Simulation summary

Experiment gives Se (P3221) a hole mass of 1.4 m_e (trigonal, density-of-states). trigonal elemental selenium [P3_221] was studied in DFT (LDA), where its directional harmonic mean hole mass ⟨1/m_h*⟩⁻¹ equals 0.222 mₑ.
B3 Ni4 [Pnma] (-3% biaxial strain in the (001) plane) was studied in DFT-PBEsol, where its electronic DOS in a window of about ±0.4 eV centered on the Fermi energy equals 0.336 states/eV per atom, its E_strained − E_unstrained equals 21.12 meV atom⁻¹ and its average in-plane stress (σ_xx + σ_yy)/2 (tensile > 0) equals -13.99 GPa.
A freestanding sheet of Sb3 Sc1 Se2 Te4 (+4.8% uniaxial strain in its plane, at right angles to a shortest lattice vector, other dimensions held) was studied in DFT-PBE, where its E_strained − E_unstrained equals 8.569 meV atom⁻¹ and its uniaxial stress (tension positive) equals 1.698 N/m.
B2 rhodium aluminide was studied in DFT-r2SCAN, where its V/N equals 13.2 A^3/atom.
Within rigid-ion Morse (force field), ordered Sn0.75Si0.25O2 [Cmmm] is found to have a V/N of 11.0 A^3/atom.
ordered W0.25Mo0.75S1.5Se0.5 [Pmm2] was studied in r²SCAN+rVV10, where its directional harmonic mean hole mass ⟨1/m_h*⟩⁻¹ equals 0.765 mₑ.
Within DFT (LDA), ordered Hg0.5Cd0.5Se0.5Te0.5 [Pmm2] (-3% biaxial strain in the (010) plane) is found to have an E_strained − E_unstrained of 12.48 meV atom⁻¹ and an average in-plane stress (σ_xx + σ_yy)/2 (tensile > 0) of -2.191 GPa.
Al1 As3 Ga1 In1 [P3m1] was studied in DFT-PBEsol, where its isotropic shear modulus μ (Hill approximation) equals 34.29 GPa, its Young's modulus (Voigt–Reuss–Hill average) equals 87.37 GPa, its elastic modulus C11 equals 115.8 GPa, its elastic modulus C12 equals 41.77 GPa, its elastic modulus C13 equals 34.40 GPa and its elastic modulus C33 equals 127.2 GPa.
FeCo2NiB4 [Pm] (+1% uniaxial strain along [010]) was studied in DFT-PBEsol, where its distance from cobalt to the furthest atom in its first coordination sphere equals 2.150 angstrom and its average transverse strain equals -0.333 %.
Measurements on CaCd2P2 (CaAl2Si2 type, P-3m1) at ambient pressure find a = 4.277, c = 7.031 Å (X-ray diffraction) and a density of 4.87 g/cm³ (X-ray density, X-ray diffraction). Within DFT-PBEsol, CaCd2P2 [P-3m1] (at 1.5 GPa) is found to have a unit-cell parameter a of 4.226 angstrom, a lattice parameter c of 6.860 angstrom, a volumetric mass density of 5.116 g/cm^3, a mean nearest-neighbour distance of 2.655 angstrom, a minimum first-shell coordination distance d_min of Cd of 2.586 angstrom and a distance from cadmium to the furthest atom in its first coordination sphere of 3.091 angstrom.
Within RPBE, Hf2Zr3O10 [R-3m] is found to have a computed E_g^dir of 3.789 eV.
In the lab, Mn4N (Pm-3m) shows a saturation moment per atom of 0.24 μB (net moment per unit cell of Mn4N). Within DFT-PBE, tetramanganese nitride (Mn4N) [Pm-3m] (remark: doubtful) is found to have a magnetic moment of 0.27 μB/atom.
ordered SnS1.25Se0.5Te0.25 [Cm] was studied in DFT-r2SCAN, where its minimum first-shell coordination distance d_min of Sn equals 2.582 angstrom and its distance from tin to the furthest atom in its first coordination sphere equals 2.887 angstrom.
Within HSE03, ordered Ge0.4Si0.6 [Imm2] (+1% uniaxial strain along [001]) is found to have a computed band gap of 0.87 eV.
Within DFT-PBE, F3 Li2 Na1 [P2/m] (+1% biaxial strain in the (010) plane) (remark: doubtful) is found to have a directional harmonic mean hole mass ⟨1/m_h*⟩⁻¹ of 2.669 mₑ.
Within revPBE, a freestanding sheet of Bi1 Sc1 Se2 Te1 is found to have a CBM depth below vacuum of 4.91 eV.
Within DFT-PBE, yttrium oxyselenide (Y2O2Se) [P-3m1] (-1% uniaxial strain along [0001]) is found to have a V/N of 17.4 A^3/atom.
Within DFT (LDA), Pb3HfZr2O9 [P3m1] is found to have an electron effective mass m* of 0.35 mₑ.
Bi1 Na1 Se2 [R-3m] was studied in PET-MAD-S 1.6 (machine-learned potential), where its lowest zone-centre optic mode frequency (negative when imaginary) equals 65.83 1/cm.
When HfO2 (phase not stated) is measured, the density is 10.108 g/cm³ (X-ray diffraction). ferroelectric orthorhombic hafnium dioxide was studied in DFT (LDA), where its unit-cell parameter a equals 5.166 angstrom, its b equals 4.965 angstrom, its lattice parameter c equals 4.983 angstrom, its volumetric mass density equals 10.94 g/cm^3 and its mean nearest-neighbour distance equals 2.042 angstrom.
Within DFT-PBE, Bi1 Hf2 Li1 O6 [I-42m] (at 16 GPa) is found to have an electron effective mass m* of 0.41 mₑ.
Pd3 Rb2 Se4 [Fddd] was studied in HSE06@PBE, where its computed E_g^dir equals 1.803 eV.
Within DFT-r2SCAN, Ge1 K2 Na2 Se4 [Fddd] is found to have a computed band gap of 2.04 eV.
Within HSE06@PBE, CdZn2SnSe2Te2 [Cmm2] is found to have a computed E_g^dir of 1.742 eV.